Calculated properties

crystal, symmetry, system, method, remark, result
zirconium, P6₃/mmc, "B interstitial, p(B₂H₆) = p(H₂) = 1 bar, assuming no compound formation", r2SCAN+rVV10 on rescaled r2SCAN geometries, "the same calculation in r2SCAN missed its lab check on heats of solution; beyond the dilute limit, so only a formal value", log10 of the boron solubility (atoms per host atom) at 100 °C 15.8; log10 of the boron solubility (atoms per host atom) at 400 °C 11.1; log10 of the boron solubility (atoms per host atom) at 800 °C 9.0
an extra La atom in hydrogenated amorphous silicon carbonitride (SiCN:H) with 21% H, -, mean over cells' lowest sites, PBEsol on r2SCAN geometries, not checked against measurements; the glass is a bond-switching model; the guest binds to a flaw of the glass in some cells; inside a band, (3+/+) defect level above the top of the valence band -0.20 eV
amorphous In-Ga-Zn oxide (In:Ga:Zn = 10:1:1), -, "O atom (bonded to 4 In at 2.06 to 2.25 Å), defect-free, quenched sample 5", LAK on r2SCAN geometries, "such values missed their lab check; a learned potential made the glass; the sign means little, as η is near 1", NQCC C_Q for ¹⁷O 1.33 MHz
hydroxylated (101) face of α-cristobalite SiO₂ with 4.9 OH nm⁻² present as single silanols, -, "band of the O-H stretch of weakly hydrogen-bonded OH bonded to Si (the lower in wavenumber of 2 such; one mode per cell) at the reacting site before the step O-HfCl3* + O → O-HfOCl2* + Cl (earlier: HfCl4 binds at O-H and loses Cl as HCl), cell covering 1.6 square nanometres", rev-vdW-DF2, -, average length of the stretching bonds 0.980 Å
N₂H₄* → 2 NH₂* on I-precovered Mo(321) (6.3 I/nm²), -, 1.11 nm² of surface per periodic cell, rev-vdW-DF2, "this method missed its lab check on clean surfaces' barriers; the barrier may be too high, as the path starts above the reactants' lowest state", "intrinsic activation energy of the surface step, from the adsorbed reactant 0.71 eV; reverse reaction barrier with respect to separately adsorbed products 3.41 eV; change in transition-state energy from the clean surface, with both energies relative to the gas 1.04 eV"
zinc-blende ZnSe, -, "substitutional B impurity at the Se site, defect conc. 1E20/cm3, q = -1, 2 unpaired e⁻, excl. free-carrier scattering", PBEsol (partly with r2SCAN force constants) + T-matrix and Boltzmann transport, "the same calculation in r2SCAN missed its lab check on dopants that give free carriers; leaves out scattering by the defect's spin or reorientation; from a small supercell, whose images affect the defect strongly", lattice thermal conductivity κL at 300 K in the mass-only approximation for defect scattering 16.6 W/mK
Co at the Ir(111)/α-Al₂O₃(0001) coincidence interface with Al-terminated α-Al₂O₃, -, "solute at the most stable interstitial site, one per 0.77 nm², 3:1 coincidence cell, 30° rotation, Al₂O₃ strained by -1.1% and -1.1%", r2SCAN meta-GGA, "not checked against measurements; an idealized interface, with no sites tried inside the Al2O3; the cell's two interfaces act on each other across the thin layer", impurity segregation energy with respect to the substitutional position in bulk Ir (negative = attractive) 0.52 eV
a-In–Ga–Zn–O with cation ratio In:Ga:Zn = 3:1:2, -, "Zn atom (bonded to 4 O; 3.05 Å from the defect) at an O vacancy with one H 4.0 Å away (charge -1; as H on metal; the missing O was bonded to 2 In and 2 Zn; the metals nearest to the vacant site are In at 1.3 Å, In at 1.7 Å, In at 2.8 Å, Zn at 3.8 Å and Ga at 3.8 Å)", LAK on r2SCAN geometries, "such values missed their lab check; a learned potential made the glass; metals trap two of the electrons, and in HSE06 such forms are almost never as stable as charge +1", C_Q(⁶⁷Zn) 16.2 MHz
gas-phase dissociation Ni(Me-amd)2⁻ → Ni(Me-amd)⁻ (rearranged) + Me-amd, -, "Me-amd: N,N'-dimethylacetamidinato", ωB97M-V//ωB97X-D3(BJ), not checked against measurements; spin-contaminated; lacks the spin-orbit correction, D(0 K) 3.42 eV
Ge, Fd-3m, "ordered alloy with Si on 1 of 16 Ge sites, neutral Ge15Si cell of symmetry F-43m, in shear on (111) along [11-2], other stresses relaxed", r2SCAN meta-GGA, -, ε⊥ (normal to the slip plane) at shear strain γ = 1.4% 0.0 %; ε⊥ (normal to the slip plane) at shear strain γ = 3.5% 0.0 %; ε⊥ (normal to the slip plane) at shear strain γ = 7% 0.1 %; ε⊥ (normal to the slip plane) at shear strain γ = 10.5% 0.2 %; ε⊥ (normal to the slip plane) at shear strain γ = 14% 0.3 %; ε⊥ (normal to the slip plane) at shear strain γ = 17.5% 0.4 %
ordered Hf₀.₅Zr₀.₅O₂, Pc, "substitutional Sc impurity at the Hf site paired with an O vacancy, O site, 2 Hf + 1 Zr neighbours at a mean 2.11 Å, net moment 1 μB at charge -2 and 0 μB at charge -3, metastable form at charge -2", HSE06 hybrid DFT, the pair isn't bound at some charges, (2-/3-) defect level above the top of the valence band 5.14 eV; (2-/3-) defect level below the bottom of the conduction band 0.48 eV
Si–O bond cleavage in Si(OH)₃-OSiH₃ (a cluster model of SiO₂) by H₃PO₄ in aqueous solution, -, "cluster-continuum, 1 added explicit waters, etchant at 1 M, addition–elimination via an adduct", ωB97M-V/SMD//B3LYP-D4, this method missed its lab check; the change with temperature is unreliable, Gibbs free energy barrier at 80 °C (largest rise from the reactants or any preceding minimum) 89.2 kJ mol⁻¹; log10(k_Eyring/s⁻¹) per bond at 80 °C with 1 mol/L etchant -0.3; Gibbs free energy barrier at 160 °C (largest rise from the reactants or any preceding minimum) 107.1 kJ mol⁻¹; log10(k_Eyring/s⁻¹) per bond at 160 °C with 1 mol/L etchant 0.0
hydroxylated (1̄11) face of monoclinic-phase HfO₂ bearing 2.3 terminal and 2.3 bridging OH groups per square nanometer, -, "Si atom (bonded to 2 F, and to O and Hf of the surface) of intact adsorbed SiF2, adsorbate coverage of 0.76 per nm²", r2SCAN on r2SCAN+rVV10 geometries, -, ground-state QTAIM charge of Si 1.84 e; Bader charge of Si with the core hole (hole charge included) 2.14 e; Bader electron gain ΔN of the adsorbate in response to core ionization (overestimates the transferred charge) 0.46
H-saturated Si(001)-(2×1) with in-plane strain εxx = εyy = −3.0%, -, "neutral Bi atom on Si's site, calculated in a cell of 2.22 square nanometers", RPBE//r2SCAN+rVV10, "r2SCAN+rVV10 missed its lab check; a state is metallic, and so sensitive to the k-mesh; the dopant has lost some of that site's bonds", segregation energy from the ninth atomic layer to the top atomic layer (negative if favourable) -0.26 eV
diamond cubic silicon, Fd3̄m, "N interstitial paired with the O interstitial, μ_tot(q = +1) = 0 μB, μ_tot(q = 0) = 1 μB", HSE06 hybrid DFT, one charge is never the lowest (negative U), generalised configuration coordinate offset ΔQ between the +1 and 0 charge states 4.74 amu^½ Å; maximum displacement of any atom between the q = +1 and q = 0 geometries 0.80 Å
amorphous InZnO_x (In/Zn = 5/1), -, "In atom (bonded to 4 O at 2.03 to 2.12 Å), quenched structure 7, no defects", LAK on r2SCAN geometries, "such values missed their lab check, which had only other elements; a learned potential made the glass", C_Q (e²qQ/h) of ¹¹⁵In 303 MHz
wurtzite GaN, P63mc, "Al on Ga's site next to B on Ga's site, charge +1, spin 1/2, about Cs symmetry, nucleus: Ga with 4 N at 1.93 to 1.95 Å, 1.94 Å from the atom with the most spin, mean of 2 alike", HSE06 hybrid DFT, the isotropic part lacks core polarization, gallium-69 contact hyperfine constant -97.4 MHz; axial hyperfine coupling constant b of ⁶⁹Ga (with A∥ = a + 2b) 0.65 MHz
corundum (aluminum oxide), -, "substitutional Os impurity at the Al site, charge +3, spin 1, about C1 symmetry, nucleus: Al with 6 O at 1.79 to 2.10 Å, 2.92 Å from the atom with the most spin", DD-PBE0 on HSE06 geometries, -, ²⁷Al CQ -4.39 MHz; site spin magnetisation (Voronoi-cell integration) 0.004 electrons
Ga vacancy near the GaN(0001)/Al₂SiO₅ interface, -, "depth 4.1 Å in GaN, interface 2 = N-polar (0001̄) GaN meeting Al₂SiO₅, 4 N nearest neighbours", TASK, one site in one model; the same calculation in HSE06 missed its lab check, "E(0/-1) − EV, with EV of GaN 0.99 eV; E(-1/-2) − EV, with EV of GaN 1.38 eV"
hexagonal La2O3, P-3m1, "Co on La's site, net spin 3 μB at charge -1 and 2 μB at charge -2, in a metastable form at charge -1", HSE06 hybrid DFT, it has rearranged away from the named sites, (-/2-) defect level above the top of the valence band 3.62 eV; (-/2-) defect level below the bottom of the conduction band 1.62 eV
surface reaction Si₂H₆(a) → 2 SiH₃(a) on Si-terminated Mo₃Si (110) precovered with 5.9 I per square nanometre, -, 1.35 nm² of surface per periodic cell, optB88-vdW//rev-vdW-DF2, "the same calculation in rev-vdW-DF2 missed its lab check on clean surfaces' barriers; an adsorbed state may be short-lived; the layer rearranges into a higher form than its reference, and a lower one may exist", reverse reaction barrier with respect to separately adsorbed products 0.88 eV
ruthenium, P6₃/mmc, "pair of Si atoms, each substituting for Ru,, cell with 96 lattice sites, actual separation 2.92 Å, nominal site separation 2.71 Å, 4 mutual host neighbours", RPBE on rescaled r2SCAN geometries, "the same calculation in r2SCAN missed its lab check on indium's pairs in Cu and Ag; the interaction reaches far, so further shells and periodic images may matter", pair binding energy (positive when binding is favorable) -0.123 eV
gas-phase ion-pair formation e⁻ + MgCl(NEt2) → Mg(NEt2)⁺ (rearranged) + Cl⁻ + e⁻, -, -, CCSD(T)//ωB97X-D3(BJ), not checked against measurements, 0 K thermochemical limit for the reaction 7.94 eV
single Li adatom on free-standing pristine monolayer 1H-WSe₂ under 6% biaxial tensile strain, -, "adatom binding site, substrate supercell of 81 atoms", r2SCAN+rVV10, the spin state depends on the k-mesh, "top filled electronic level, measured from the vacuum level on the side where the atom sits -4.31 eV; absolute LUMO level on the vacuum scale, atom side -4.21 eV"
niobium monocarbide, Fm3̄m, "O bound to the C vacancy, O neighboring 6 Nb, incl. C vacancy formation, μ_O from H₂O with H₂ as product, μ_C from pure C", r2SCAN meta-GGA, "not checked against measurements; the defect's cell may have distorted, which slightly raises its energy", solution energy without ZPE correction -0.54 eV; E_sol (with ZPE) -0.79 eV
amorphous In-Ga-Zn oxide (In:Ga:Zn = 1:1:2), -, "O atom (of a hydroxyl; neighbours Zn at 2.08 Å (which has 4 O), Zn at 2.11 Å (4 O), In at 2.13 Å (5 O); H at 0.988 Å; 0.99 Å from the defect) at interstitial H (charge +1; as a hydroxyl; nearest metals Zn at 2.4 Å, Zn at 2.6 Å, Ga at 2.6 Å, In at 2.8 Å and Ga at 2.8 Å)", LAK on r2SCAN geometries, such values missed their lab check; a learned potential made the glass, NQCC C_Q for ¹⁷O -5.03 MHz; quadrupolar asymmetry parameter ηQ 0.18
Ir, Fm-3m, "cleavage through a sheet of interstitial H in the (100) plane, 27.08 H per nm² or 2 per primitive cell of the plane, neutral cell, cut between atomic planes 1.92 Å apart", RPBE on rescaled r2SCAN geometries, not checked against measurements; the guests by themselves already part the crystal, relaxed work of separation W_sep (both surfaces combined) -0.125 J m-2
SiO₂/GaN stack with interfaces on the polar GaN faces, -, Ga atom (bonded to 3 N at 1.90 to 1.91 Å and 1 S at 2.25 Å; bonded to the added S; 1.5 Å into the GaN from the interface at the N face (000-1) of GaN) at an N dangling bond (backed by three Ga) with S in place of the N (charge 0; 0.4 Å into the GaN from the interface at the N face (000-1) of GaN) in a stack, r2SCAN ΔSCF on HSE06 geometries, atoms' shifts narrowly missed their lab check; one small model of the interface, Ga 2p binding energy shift with respect to the same atom without the defect 0.04 eV
BN, F-43m, "Si on B's site next to a vacancy of B, charge +1, Cs symmetry, atom: the defect's Si, with 4 N as neighbours", RPBE at r2SCAN's lattice, the ground state's spin is unsure, largest wavenumber from the one-atom partial Hessian (rest of the lattice frozen) 699 cm⁻¹
AlAs (F-43m) with C on 1.56% of the As sites (3.4×10²⁰ cm⁻³), -, "periodic array of neutral dopants, at the undoped r2SCAN lattice, no spin-orbit coupling", TASK on r2SCAN geometries, not checked against measurements, "shift of the valence band maximum on doping, referenced to the host atomic cores 0.038 eV; unfolded spectral weight of the valence band maximum 99 %; C character at the top of the valence band 1.0 %; ΔE_CBM (doped minus undoped, host cores aligned) 0.019 eV; retained spectral weight at the conduction band minimum (CBM) 99 %; proportion of the CBM wavefunction residing on C 0.4 %"
amorphous InGaO_x (In/Ga = 1/2), -, "O atom (bonded to 1 In and 2 Ga; 3.06 Å from the defect) at an O vacancy (charge +2; the missing O was bonded to 2 Ga; nearest metals Ga at 1.9 Å, Ga at 2.7 Å, Ga at 2.8 Å, In at 2.8 Å and Ga at 3.1 Å)", LAK on r2SCAN geometries, such values missed their lab check; a learned potential made the glass, NQCC C_Q for ¹⁷O 4.50 MHz
Si on Al's site near the interface of amorphous Al2O3 on amorphous SiO2, -, "4.9 Å into the amorphous Al2O3 from interface 2, at a site bonded to 5 O", HSE06 hybrid DFT, one site in one model, "total spin magnetic moment (q = +3) 0.00 Bohr magnetons; nearest-neighbour distance of the Si atom (Si–O), q = +3 1.668 Å; intrinsic atomic orbital (IAO) partial charge of Si in charge state +3 1.75 e"